Simulation summary

Compound & Space group & Theory & Result \\
\hline
ordered Zn$_{0.5}$Cd$_{0.5}$S$_{0.25}$Se$_{0.5}$Te$_{0.25}$ & Amm2, No. 38 & DFT (PBEsol) & average bond length from Zn to its 4 closest atoms 2.480 Å \\
HgCd$_2$Zn$_3$Te$_6$ & Cm, No. 8 & hybrid DFT (HSE06) & average bond length from Zn to its 4 closest atoms 2.691 Å \\
ordered Mg$_{0.4}$Zn$_{0.4}$Cd$_{0.2}$Se$_{0.8}$Te$_{0.2}$ & Cm, No. 8 & DFT (PBEsol) & average bond length from Zn to its 4 closest atoms 2.490 Å; average bond length from Cd to its 4 closest atoms 2.630 Å \\
ZnCd$_2$Te$_3$ & Cc, No. 9 & hybrid DFT (HSE06) & average bond length from Zn to its 4 closest atoms 2.672 Å \\